When A7 Sb(01-15) surface is calculated with r²SCAN+D4, the surface energy per unit area is 0.4 J/m2. When Co3NiIr5Pt(001) surface (No. 6) is calculated with r2SCAN meta-GGA, the surface energy per unit area is 1.8 J/m2. We ran r2SCAN meta-GGA on cubic Lu2Ge2O7(331) surface (remark: may be polar) and found that its surface energy per unit area is 1.7 J/m2. When Co2AlSi2(01-11) surface (No. 156) (no spin) is calculated with r2SCAN meta-GGA, the surface energy per unit area is 1.9 J/m2. When the (110) surface of Cu3In3Ga2P2S6 (P-42c) is calculated with r²SCAN+rVV10, the surface energy per unit area is 0.9 J/m2. We ran r²SCAN+rVV10 on the (210) surface of Cs4SnTe4 (P-43m) and found that its surface energy per unit area is 0.1 J/m2. We ran r2SCAN meta-GGA on the (1-10) surface of Ba3Si(BF4)4F6 (P1) and found that its surface energy per unit area is 0.2 J/m2. When Li3CoH6(110) surface (No. 12) (no spin) is calculated with r2SCAN meta-GGA, the surface energy per unit area is 0.4 J/m2. We ran r2SCAN meta-GGA on the (0001) surface of B5C2N5 (P3m1) (remark: may be polar) and found that its surface energy per unit area is 3.5 J/m2. We ran r2SCAN meta-GGA on Mn2Co4SiP(100) surface (No. 123) and found that its surface energy per unit area is 2.1 J/m2. When the (11-20) surface of Mg2V3Mo6N12 (P-31m) is calculated with DFT (PBEsol), the surface energy per unit area is 2.2 J/m2. We ran r²SCAN+rVV10 on Cr2Ga(10-11) surface (No. 164) and found that its surface energy per unit area is 1.8 J/m2.